| Crystal | Space group | Functional | Remark | Result |
|---|---|---|---|---|
| LaSc2In3 | P4/mmm | WC | - | average DOS within approximately ±0.4 eV of the Fermi level 0.803 states/eV per atom |
| Fe3Mo3Ge2 | #155 | DFT (r2SCAN) | doubtful: two programs disagree under PBEsol | average DOS within approximately ±0.4 eV of the Fermi level 0.692 states/eV per atom; energy of mixing ΔE_mix (reference states: Fe3Ge and Mo3Ge, both in space group Pm-3n) 242.6 meV atom⁻¹ |